Computed values

[MACE-MPA-0 (machine-learned potential)] CdMg₄S₅ (R3m, rhombohedral): volume per atom = 23.8 Å³ per atom